Computed values

1. D019 PuGa3, Pb(Ga) center, 1 of 18 replaced: PBEsol (remark: not the ground state) ΔE_sub 0.9 eV
2. cubic FeCo7 (space group Fm-3m, No. 225), Mo(Fe) center, 1 of 4 replaced: MACE-MPA-0 (machine-learned potential) ΔE_sub 0.5 eV
3. hexagonal Ag6InSn (space group P-6m2, No. 187), Bi(Sn) center, 1 of 6 replaced: PET-OMat-S (machine-learned potential) ΔE_sub 0.3 eV
4. trigonal Zr2TiS6 (space group P-3m1, No. 164), P(S) center (site 2 of 3), 1 of 24 replaced: vdW-DF2 (remark: doubtful) ΔE_sub 2.6 eV
5. CoNi7Si2Ge2 (space group Pm), Al substituting for Si (next to 10 Ni), 1 in 4: PBEsol ΔE_sub 0.2 eV
6. tetragonal IrAgCu6 (space group P4/mmm, No. 123), Mg(Ag) center, 1 of 4 replaced: r2SCAN ΔE_sub -0.5 eV
7. cubic Nb3Ir (space group Pm-3n, No. 223), Ta(Nb) center, 1 of 24 replaced: PBEsol ΔE_sub -0.1 eV
8. tetragonal Zr4FeNi (space group I422, No. 97), Li(Ni) center, 1 of 4 replaced: HSE06 ΔE_sub 2.3 eV
9. orthorhombic Ba5In2Sn (space group Fmmm, No. 69), Si(Sn) center, 1 of 4 replaced: PBEsol ΔE_sub 1.0 eV
10. ZnTe (space group F-43m), Mo substituting for Zn, 1 in 16: r²SCAN+rVV10 ΔE_sub 3.7 eV
11. Sr3ZrAl2O9 (space group P-3m1), Zn substituting for Al, 1 in 4: PET-OMat-S (machine-learned potential) ΔE_sub 6.2 eV
12. FeSi-type RuSi (space group P213, No. 198), Lu(Ru) center, 1 of 16 replaced: LDA (remark: doubtful: it includes the strain energy of another functional's geometry) ΔE_sub 0.8 eV
13. tetragonal Pb3O4, Ag(Pb) center (6-fold site), 1 of 12 replaced: SevenNet-l3i5 (machine-learned potential) ΔE_sub 3.2 eV
14. monoclinic Ga2Al3O8 (space group C2/m, No. 12), P(O) center (site 1 of 3), 1 of 16 replaced: PBEsol ΔE_sub 4.3 eV
15. triclinic ordered Sn0.5Ge0.5 (space group P-1, No. 2), Al(Sn) center (site 2 of 3), 1 of 12 replaced: PBEsol ΔE_sub 0.3 eV
16. cubic TaFe4Rh (space group F-43m, No. 216), Ni(Fe) center, 1 of 16 replaced: r2SCAN (remark: doubtful: it includes the strain energy of another functional's geometry) ΔE_sub -0.3 eV